DFT results

Compound & Symmetry & System & Functional & Result \\
\hline
RhPO$_4$ & Pnma & - & DFT-r2SCAN & mean atomic volume 10.8 Å^3/atom \\
(SF$_6$)(F$_2$) & R-3 & - & r2SCAN+rVV10 & self-trapped hole (STH) binding energy 0.64 eV; self-trapped hole level depth 1.27 eV; energy barrier for small-polaron hopping of holes 0.21 eV \\
Zr$_5$Ge$_3$ & I4/mcm & - & DFT-r2SCAN & average formation energy E$_f$ for a vacancy set 2.09 eV \\
PbInTeI & C2/m & (10-1) surface & r2SCAN+rVV10 & E$_{surf}$ 0.29 J/m2 \\